Computed values

GaCl (C2/m, monoclinic) / r2SCAN+D3(BJ) / conduction-band effective mass: 0.55 m_e
HfZr2TiSe8 (P3m1, trigonal), Te incorporated on the Se sublattice (site 7 of 8), substituted fraction x = 1/32 / r2SCAN+D3(BJ) / computed gap between the highest occupied and lowest unoccupied levels: 0.181 eV